Computed values

| Formula | Case | Method | Formation energy with Fermi level at valence band top (charge +1) [eV] | Formation energy with Fermi level at valence band top (charge 0) [eV] |
|---|---|---|---|---|
| chalcopyrite BeGeAs2 | As_Ge, in the growth that favours it most | r2SCAN with HSE06 band edges | 0.19 | 0.94 |